1. monoclinic HfO2 (space group P21/c, monoclinic), interstitial tungsten, total spin moment of 0 μB in the 0 charge state and 1 μB in the -1 charge state: HISS (remark: the spin is unsure) mass-weighted displacement ΔQ between the charge states (0/-1) 5.83 amu^½ Å, largest displacement of an atom between the charge states (0/-1) 0.47 Å
2. O monovacancy near the interface of SnO(001) capped with amorphous Al2O3, 4.9 Å from interface 2 in a-Al2O3, coordinated by 3 Al: HSE06+D3(BJ) (remark: one site in one model; one charge is only metastable; a lower structure may be missing; this method missed its lab check; includes rebonding) mass-weighted displacement ΔQ between the charge states (+2/+1) 13.0 amu^½ Å